Calculations on ordered Cd0.625Zn0.375Se0.75Te0.25 (R3m, no. 160) with r2SCAN meta-GGA (remark: doubtful: the gap is so narrow that the bands may be inverted) yield a hole mass (harmonic mean over directions) of 0.246 m_e.

With DFT (PBEsol), we obtain for BaNa2GeSSe3 (Cm, no. 8) (+2% biaxial strain in the (001) plane) a hole mass (harmonic mean over directions) of 1.010 m_e, an energy relative to the unstrained cell of 2.834 meV/atom and a mean in-plane stress, positive in tension of 1.002 GPa.

Calculations on C26H10N4S4 (P-1, no. 2) with r2SCAN+rVV10 (remark: doubtful) yield a hole mass (harmonic mean over directions) of 3.147 m_e.

Calculations on Mg4S2I3Br (Cm) with r2SCAN+D3(BJ)-ATM yield a hole mass (harmonic mean over directions) of 0.569 m_e.

Calculations on PbBi2O4 (C2/m, no. 12) with r2SCAN meta-GGA yield a hole mass (harmonic mean over directions) of 0.660 m_e.

Calculations on CCl4 (Fdd2, no. 43) with rev-vdW-DF2 yield a hole mass (harmonic mean over directions) of 3.907 m_e.

Calculations on CsHgGaF6 (P312) with r2SCAN meta-GGA (remark: doubtful: two programs disagree under PBEsol) yield a hole mass (harmonic mean over directions) of 8.918 m_e.

Calculations on AlB4N5 (I-4) (+3% uniaxial strain along [001]) with GFN1-xTB (tight binding) yield a hole mass (harmonic mean over directions) of 0.905 m_e, an energy relative to the unstrained cell of 8.367 meV/atom and a uniaxial stress, positive in tension of 13.01 GPa.